monoclinic Zn3Se2S (space group No. 9) | r2SCAN | C46: -11.6 GPa
monoclinic Mn6O7F5 (space group No. 8) | r2SCAN+U and HSE06 | εs: 10.4
rhombohedral Ir2S3 (space group No. 167) | r2SCAN | highest phonon frequency ω_max: 461 cm⁻¹ | mean vibrational frequency: 278 cm⁻¹ | Debye temperature from the mean phonon frequency: 533 K | max. phononic bandgap width: 116 cm⁻¹ | ZPE: 51.7 meV per atom | isochoric specific heat capacity (298 K): 0.220 J/g·K
monoclinic Cu2GaAlSe2S2 (space group No. 5) | HSE06 | electronic dielectric constant: 6.46 | index of refraction (n): 2.54 | linear birefringence: 0.012 | sub-bandgap reflectance: 0.190 | electronic polarizability: 24.7 Å³ per formula unit